First-principles data

compound, system, method, mean distance from antimony in the sixth atomic layer to its bonded host neighbours [Å], mean length of the Sb atom's bonds to the host (in the ninth atomic layer) [Å], "mean length of the Sb atom's bonds to the host (in the top atomic layer, without that site's H) [Å]"
"hydrogen-terminated Si(001)-2×1 surface, in-plane strain +3.0% (positive = tensile)", "neutral Sb atom on Si's site, 2.51 nm² slab cell", r2SCAN+rVV10, 2.59, 2.58, 2.65